Computed values

* peroxide center from intrinsic hole trapping (q = +2) in amorphous indium-gallium-zinc oxide with a metal atom ratio of 2:1:2: HISS (remark: a learned potential made the glass; not checked against measurements, and a related check on crystals missed) site-to-site standard deviation of the +2/0 thermodynamic transition level (sites at the valence band edge) 0.29 eV, std. dev. over VBM sites of the (+2/0) CTL above the VBM 0.32 eV
* peroxide center from intrinsic hole trapping (q = +2) in amorphous indium-gallium-zinc oxide with a metal atom ratio of 1:1:4: DFT-r2SCAN (remark: a learned potential made the glass; not checked against measurements, and a related check on crystals missed) site-to-site standard deviation of the +2/0 thermodynamic transition level (sites at the valence band edge) 0.22 eV, std. dev. over VBM sites of the (+2/0) CTL above the VBM 0.22 eV
* peroxide center from intrinsic hole trapping (q = +2) in amorphous indium-gallium-zinc oxide with a metal atom ratio of 1:2:1: DFT-r2SCAN (remark: a learned potential made the glass; not checked against measurements, and a related check on crystals missed) site-to-site standard deviation of the +2/0 thermodynamic transition level (sites at the valence band edge) 0.23 eV, std. dev. over VBM sites of the (+2/0) CTL above the VBM 0.19 eV
* peroxide O-O dimer (self-trapped holes, defect charge +2) in amorphous In-Zn-O (1:1 In:Zn): DFT-HSE06 (remark: a learned potential made the glass; not checked against measurements, and a related check on crystals missed) site-to-site standard deviation of the +2/0 thermodynamic transition level (sites at the valence band edge) 0.25 eV, std. dev. over VBM sites of the (+2/0) CTL above the VBM 0.23 eV
* hole-induced peroxide defect in amorphous InGaZnO4 (self-trapped holes, net charge +2): DFT-r2SCAN (remark: a learned potential made the glass; not checked against measurements, and a related check on crystals missed) site-to-site standard deviation of the +2/0 thermodynamic transition level (sites at the valence band edge) 0.18 eV, std. dev. over VBM sites of the (+2/0) CTL above the VBM 0.16 eV
* peroxide center from intrinsic hole trapping (q = +2) in amorphous indium-gallium-zinc oxide with a metal atom ratio of 1:3:2: DFT-r2SCAN (remark: a learned potential made the glass; not checked against measurements, and a related check on crystals missed) site-to-site standard deviation of the +2/0 thermodynamic transition level (sites at the valence band edge) 0.15 eV, std. dev. over VBM sites of the (+2/0) CTL above the VBM 0.15 eV
* self-trapped holes (a peroxide at charge +2) in amorphous In-Ga-Zn oxide (In:Ga:Zn = 1:4:1): DD-PBE0 (remark: a learned potential made the glass; not checked against measurements, and a related check on crystals missed) site-to-site standard deviation of the +2/0 thermodynamic transition level (sites at the valence band edge) 0.19 eV, std. dev. over VBM sites of the (+2/0) CTL above the VBM 0.22 eV
* peroxide center from intrinsic hole trapping (q = +2) in amorphous indium-gallium-zinc oxide with a metal atom ratio of 3:1:1: HISS (remark: a learned potential made the glass; not checked against measurements, and a related check on crystals missed) site-to-site standard deviation of the +2/0 thermodynamic transition level (sites at the valence band edge) 0.18 eV, std. dev. over VBM sites of the (+2/0) CTL above the VBM 0.15 eV